Calculated properties

GaSe in Fm-3m; hybrid DFT (HSE06); density of states within about 0.2 eV of the Fermi level: 0.387 states/eV per atom; mean Fermi velocity: 10.27 10⁵ m/s